First-principles data

With DFT-r2SCAN, we obtain for orthorhombic BaAl₄O₇ (Pnma, orthorhombic) an average atomic basin volume of barium from Bader analysis of 25.1 Å3, an average atomic basin volume of aluminum from Bader analysis of 3.5 Å3 and an average atomic basin volume of oxygen from Bader analysis of 17.8 Å3.

With DFT-r2SCAN, we obtain for hexagonal Ba₄Sr₃ (P6/mmm, hexagonal) an average atomic basin volume of barium from Bader analysis of 62.2 Å3 and an average atomic basin volume of strontium from Bader analysis of 69.9 Å3.

With DFT-r2SCAN, we obtain for monoclinic Rb₄AuSb (C2/c, monoclinic) an average atomic basin volume of rubidium from Bader analysis of 34.7 Å3, an average atomic basin volume of gold from Bader analysis of 43.6 Å3 and an average atomic basin volume of antimony from Bader analysis of 83.4 Å3.

With DFT-r2SCAN, we obtain for Co3Ni3Pt (P63/m) an average atomic basin volume of cobalt from Bader analysis of 10.2 Å3, an average atomic basin volume of nickel from Bader analysis of 10.9 Å3 and an average atomic basin volume of platinum from Bader analysis of 16.7 Å3.

With DFT-r2SCAN, we obtain for Ni2AuSn2Sb2 (R-3m) an average atomic basin volume of nickel from Bader analysis of 13.9 Å3, an average atomic basin volume of gold from Bader analysis of 23.9 Å3, an average atomic basin volume of tin from Bader analysis of 21.1 Å3 and an average atomic basin volume of antimony from Bader analysis of 23.9 Å3.

Calculations on monoclinic Hf₄Ta₂C₃As₃ (C2/c, monoclinic) with DFT-r2SCAN yield an average atomic basin volume of hafnium from Bader analysis of 12.3 Å3, an average atomic basin volume of tantalum from Bader analysis of 13.2 Å3, an average atomic basin volume of carbon from Bader analysis of 13.7 Å3 and an average atomic basin volume of arsenic from Bader analysis of 21.8 Å3.

With DFT-r2SCAN, we obtain for orthorhombic ordered Ba₀.₁₂₅Sr₀.₆₂₅Ca₀.₂₅ (Pbam, orthorhombic) an average atomic basin volume of barium from Bader analysis of 48.3 Å3, an average atomic basin volume of strontium from Bader analysis of 45.3 Å3 and an average atomic basin volume of calcium from Bader analysis of 79.3 Å3.

Calculations on rhombohedral Ba₃Pt₈Au (R3m, rhombohedral) with DFT-r2SCAN yield an average atomic basin volume of barium from Bader analysis of 20.9 Å3, an average atomic basin volume of platinum from Bader analysis of 19.8 Å3 and an average atomic basin volume of gold from Bader analysis of 21.6 Å3.

Calculations on tetragonal MgTi₄Ni₅ (P4/mmm, tetragonal) with DFT-r2SCAN yield an average atomic basin volume of magnesium from Bader analysis of 6.0 Å3, an average atomic basin volume of titanium from Bader analysis of 9.9 Å3 and an average atomic basin volume of nickel from Bader analysis of 18.0 Å3.

With r2SCAN+rVV10, we obtain for C15H13FO2 (P-1) an average atomic basin volume of carbon from Bader analysis of 9.9 Å3, an average atomic basin volume of hydrogen from Bader analysis of 6.1 Å3, an average atomic basin volume of oxygen from Bader analysis of 16.4 Å3 and an average atomic basin volume of fluorine from Bader analysis of 14.7 Å3.

Calculations on rhombohedral Zn₂Fe₃RhO₈ (R3̄m, rhombohedral) with r2SCAN+U yield an average atomic basin volume of zinc from Bader analysis of 10.8 Å3, an average atomic basin volume of iron from Bader analysis of 7.5 Å3, an average atomic basin volume of rhodium from Bader analysis of 11.7 Å3 and an average atomic basin volume of oxygen from Bader analysis of 11.9 Å3.

Calculations on orthorhombic La₂Pd₉Sb₃ (Cmcm, orthorhombic) with DFT-r2SCAN yield an average atomic basin volume of lanthanum from Bader analysis of 20.7 Å3, an average atomic basin volume of palladium from Bader analysis of 18.4 Å3 and an average atomic basin volume of antimony from Bader analysis of 19.7 Å3.